Calculated properties

G0W0@ωB97X-D3(BJ)//ωB97X-D3(BJ) gives gaseous GaCl2(OiPr) (name: dichloro(isopropoxo)gallium) (remark: not checked against measurements) a binding energy of occupied level 2 counted down from the HOMO, degenerate levels counted once of 11.2 eV, a binding energy of occupied level 3 counted down from the HOMO, degenerate levels counted once of 12.0 eV, a binding energy of occupied level 4 counted down from the HOMO, degenerate levels counted once of 12.3 eV, a binding energy of occupied level 5 counted down from the HOMO, degenerate levels counted once of 12.6 eV, a binding energy of occupied level 6 counted down from the HOMO, degenerate levels counted once of 13.1 eV and a binding energy of occupied level 7 counted down from the HOMO, degenerate levels counted once of 13.1 eV.
r²SCAN with semicore states predicts that an O atom (bonded to 3 In and 1 Ga at 2.07 to 2.39 Å) in amorphous In-Ga oxide (In:Ga = 3:1) (defect-free, quenched sample 5) (remark: such values missed their lab check; a learned potential made the glass; the sign means little, as η is near 1) has an electric quadrupole coupling constant C_Q of the O-17 nucleus of 1.19 MHz.
rev-vdW-DF2//r²SCAN+rVV10 predicts that the etch step *Ru + *Cl → RuCl(g) (the Ru is an adatom, and takes Cl from the terrace) on RuAl(110) with 1.0 Cl per nm² on its terrace (1.00 nm² cell) (remark: not checked against measurements; its electronic state is in doubt; r2SCAN+rVV10's magnetism here may be an artefact; the open-shell product is less sure) has an effective barrier including desorption, defined as the largest rise from any state to a later state of 5.74 eV.
r²SCAN gives a freestanding (111) thin film (t = 3.1 nm) of TiSi₂ (Fddd) (with a the shortest axis and c the longest, 50 atomic layers, both faces Si-terminated and cut 0.28 Å above the next Si layer, 300 K, current along [1-10], by projection on atomic spheres) (remark: partly reconstructed from the ideal cut) a G_layer/G_total (ballistic, layer 7 from the top, Si) of 0.5 %, a G_layer/G_total (ballistic, layer 8 from the top, Si) of 0.6 %, a G_layer/G_total (ballistic, layer 9 from the top, Si) of 0.6 %, a G_layer/G_total (ballistic, layer 10 from the top, Ti) of 4.6 %, a G_layer/G_total (ballistic, layer 11 from the top, Ti) of 4.5 % and a G_layer/G_total (ballistic, layer 12 from the top, Si) of 0.4 %.
r²SCAN gives Hf (P6₃/mmc) (in shear on (0001) along [2-1-10], other stresses relaxed) (remark: this method missed its lab check) a theoretical shear strength at the first true-stress peak of 6.85 GPa and a τ_ideal/G of 0.110.
r²SCAN gives the Mg_Si–Hᵢ center in β-Si₃N₄ (net spin 1 μB at charge 0 and 0 μB at charge -1, in a metastable form at charge -1) (remark: such energies were too low in their lab check) a vertical transition energy for radiative electron capture, initial charge state 0 of 3.88 eV and an E_opt (vertical), hole photoionization to the valence band from charge 0 of 1.11 eV.
HSE06 on r²SCAN geometries gives an O atom (bonded to 3 Ga and 1 Zn; to 2 Ga and 1 Zn without the defect; 2.80 Å from the defect) at interstitial H (charge -1; as a hydroxyl; nearest metals Ga at 2.4 Å, Ga at 2.6 Å, Ga at 2.9 Å, Zn at 3.0 Å and Ga at 3.1 Å) in a-GaZnO (Ga:Zn = 2:1) (remark: such values missed their lab check; a learned potential made the glass; metals trap two of the electrons) an electric quadrupole coupling constant C_Q of the O-17 nucleus of 2.34 MHz.
PBEsol on HSE06 geometries gives the Ti_Hf–Zr_Hf center in HfO₂ (Pca2₁) (charge -2, spin 1, about C1 symmetry, nucleus: Hf with 7 O at 2.06 to 2.22 Å, 3.45 Å from the atom with the most spin) (remark: the electron may be partly the host's own) a N↑ − N↓ in the atom's Voronoi cell of 0.019 electrons.
HSE predicts that the O_F–Fᵢ center in CaF₂ (Fm-3m) (in its lowest form at each charge) (remark: the spin is unsure; the supercell may bias an open shell's anisotropy; not checked against measurements) has a defect level E(0/-1) − E_v, hydrostatic strain with ΔV/V₀ = -1.5% of 3.883 eV, a defect level E(0/-1) − E_v, hydrostatic strain with ΔV/V₀ = +1.5% of 3.856 eV, a thermodynamic transition level 0/-1 above the valence band edge for -2% biaxial strain on (001), in the most stable defect orientation of 3.822 eV, a thermodynamic transition level 0/-1 above the valence band edge for +2% biaxial strain on (001), in the most stable defect orientation of 3.721 eV, a thermodynamic transition level (0/-1) relative to the valence band maximum, uniaxial stress along [110] giving -1% strain, energetically preferred orientation of 3.871 eV and a thermodynamic transition level (0/-1) relative to the valence band maximum, uniaxial stress along [110] giving +1% strain, energetically preferred orientation of 3.858 eV.
CCSD(T)//ωB97X-D3(BJ) gives gas-phase SiH₄ activation by Rh(CH₂CHCH₂)(CO)₂ through oxidative addition to yield RhH(CH₂CHCH₂)(SiH₃)(CO)₂ (remark: the same calculation in ωB97M-V missed its lab check on transition metals' reaction enthalpies) an enthalpy change of the reaction at 298 K of -17.3 kJ mol⁻¹.
r²SCAN predicts that an O atom (bonded to 1 Ga and 2 Zn; 1.56 Å from the defect) at interstitial H (charge +1; as a hydroxyl; nearest metals Zn at 2.3 Å, Zn at 2.5 Å, Ga at 2.6 Å, Zn at 2.8 Å and Zn at 2.9 Å) in a-GaZnO (Ga:Zn = 1:2) (remark: not checked against measurements; a learned potential made the glass; without the cell's charged background, about 0.2 eV higher per unit of positive charge; with the core hole its sign may differ) has an initial-state O 1s core-level binding energy shift relative to the O average in the defect-free film of -0.03 eV and an O 1s binding energy shift without final-state effects, relative to the same atom in the absence of the defect of 0.39 eV.
r²SCAN+rVV10 gives NaCl-type ZnO with Ga on 4.17% of cation sites, compensated by 2.08% cation-site vacancies (stress-free, one quasi-random Zn45Ga2O48 cell) a mean q_B(Zn) of 1.34 e, a mean q_B(Ga) of 1.96 e and a mean q_B(O) of -1.34 e.
RPBE//rev-vdW-DF2 gives the reaction Ru(EtCp)2* + O* → Ru(EtCp)* + cyclo[C(CH2CH3)CHCH(O)CHCH]* on Ru(10-11) (remark: only an estimate, as no saddle converged) an E_a relative to separately adsorbed reactants of 1.56 eV.
ωB97M-V//r²SCAN+rVV10 predicts that the reaction O-H* + Ti(NMe2)4 → O-Ti(NMe2)3* + HNMe2 (first ligand exchange) on GaN(0001), with OH on three in four of the top Ga atoms and H2O on the rest (1.05 nm² cell) (remark: r2SCAN+rVV10 missed its lab check on barriers; a higher saddle may lie on the way; other bonds change too; the polar slab has an unscreened field; the saddle covers only a later part of the step; the saddle may be that of another motion) has an activation barrier from the start of the path of 0.06 eV and an apparent activation energy (TS relative to the separated reactants) of -1.07 eV.
GGA-PBEsol predicts that a lone Y adatom on an octahedrally coordinated (1T) SnS₂ monolayer (remark: the same calculation in r2SCAN+rVV10 missed its lab check on barriers) has a minimum activation energy for surface diffusion by hopping of 1.033 eV.
one-shot HSE06 on r²SCAN+rVV10 orbitals and geometries predicts that a free-standing (110) film of 4 cation layers cut from non-polar orthorhombic (Pbcn) Hf0.5Zr0.5O2 (indexed on a 5.0 × 5.7 × 5.2 Å cell, Hf and Zr in alternate planes, with 3 H2O taken up on each face per 39 Å² cell) (remark: not checked against measurements; it may have no barrier to the lower form; some molecules are loosely bound and turn easily; sensitive to the arrangement of H; only metastable; the k-mesh can miss a band edge) has an IP (surface with the higher vacuum level) of 8.11 eV, an ionisation energy I measured to the lower of the slab's two vacuum levels of 7.55 eV, an EA (higher-vacuum-level surface) of 1.71 eV, an electron affinity χ at the face with the lower vacuum level of 1.15 eV and a calculated VBM–CBM gap (counting any surface states) of 6.40 eV.